Computed values

At the r²SCAN+rVV10 level, LaCs3F6 (Ia-3, cubic) shows a mass per unit volume of 4.04 g/cm^3, an energy above the convex hull of competing phases of 75 meV per atom and an atomization energy per atom of 4.70 eV atom⁻¹.
According to r²SCAN, SnHf10O21 (P-1, triclinic) has a mass per unit volume of 9.72 g/cm^3, an energy above the convex hull of competing phases of 33 meV per atom and an atomization energy per atom of 7.57 eV atom⁻¹.
According to r²SCAN, BaGeC (Cmcm, orthorhombic) has a mass per unit volume of 4.96 g/cm^3, an energy above the convex hull of competing phases of -16 meV per atom, an atomization energy per atom of 5.01 eV atom⁻¹ and an electronic DOS g(E_F) of 0.26 per eV per atom.
At the r²SCAN level, face-centered cubic lanthanum (spin-unpolarized) shows a mass per unit volume of 6.25 g/cm^3, an atomization energy per atom of 3.92 eV atom⁻¹ and an electronic DOS g(E_F) of 1.967 per eV per atom. In the lab, La (P63/mmc) shows a cohesive energy of 103.1 kcal/mol (heat of vaporization at 0 K). In the lab, La (fcc, Fm-3m) shows a density of 6.15 g/cm³ (293 K).
According to r²SCAN, Mg4Ag3KP4O16 (P63, hexagonal) has a mass per unit volume of 3.78 g/cm^3, an energy above the convex hull of competing phases of 247 meV per atom and an atomization energy per atom of 4.81 eV atom⁻¹.
According to r²SCAN, La2NpO6 (Fddd) has a mass per unit volume of 7.82 g/cm^3, an energy above the convex hull of competing phases of 44 meV per atom and an atomization energy per atom of 6.74 eV atom⁻¹.
At the r²SCAN level, V4Mo2N7 (P63mc) shows a mass per unit volume of 6.99 g/cm^3, an energy above the convex hull of competing phases of 68 meV per atom, an atomization energy per atom of 5.85 eV atom⁻¹ and an electronic DOS g(E_F) of 0.22 per eV per atom.
At the r²SCAN level, FeMn3Si4 (R3, rhombohedral) shows a mass per unit volume of 5.96 g/cm^3, an energy above the convex hull of competing phases of 21 meV per atom, an atomization energy per atom of 4.44 eV atom⁻¹ and an electronic DOS g(E_F) of 0.29 per eV per atom.